Calculated properties

A ruthenium-for-aluminum substitution (RuAl) in Ga₇AlAs₈ [F4̄3m] (atomically ordered alloy, each species in equilibrium with its pure elemental phase) was studied in DFT-HSE06 (remark: a hybrid suits this metal reservoir poorly; not checked against measurements), where its E_form (EF at midgap) equals 2.45 eV, its q minimizing the formation energy E_f(q) at EF = Eg/2 above the VBM equals 0.00 e, its defect formation energy at the valence band maximum (q = +1) equals 1.78 eV, its defect formation energy at the valence band maximum (q = 0) equals 2.45 eV and its defect formation energy at the valence band maximum (q = -1) equals 3.77 eV.
Within DFT-HSE06, P on Te's site in Mg3CdTe4 [P-43m] (an ordered alloy, with the pure elements as reservoirs) (remark: not checked against measurements) is found to have an E_form (EF at midgap) of 1.45 eV, a q minimizing the formation energy E_f(q) at EF = Eg/2 above the VBM of -1 e, a defect formation energy at the valence band maximum (q = +1) of 1.75 eV and a defect formation energy at the valence band maximum (q = -1) of 2.83 eV.